Compound	Symmetry	Method	Result
orthorhombic Ti7As2S2	Imm2	r2SCAN	stiffness coefficient c11 236 GPa; stiffness coefficient c12 114 GPa; stiffness coefficient c13 102 GPa; stiffness coefficient c22 233 GPa; stiffness coefficient c23 89.9 GPa; stiffness coefficient c33 266 GPa
cubic Cu3MgMn4O12	Im-3	r2SCAN+U	average Cu Bader charge 1.23 e; average Mg Bader charge 1.80 e; average Mn Bader charge 2.03 e; average O Bader charge -1.13 e
tetragonal Sr2Au4Zn3Ge	P-4m2	r2SCAN	intraband plasma frequency 4.18 eV; square root of the mean-square Fermi velocity 6.65 ×10⁵ m/s; electrical resistivity times electron MFP 20.3 ×10⁻¹⁶ Ω m²; ħω_p,min 2.69 eV; max. plasma freq. 4.75 eV; ρλ along the most favorable axis 15.6 ×10⁻¹⁶ Ω m²
monoclinic C4H16Cd2O15S	C2/c	r2SCAN+rVV10	hole effective mass along the b axis 8.7 m_0; effective mass of holes along c* 20 m_0; hole effective mass along the a axis 38 m_0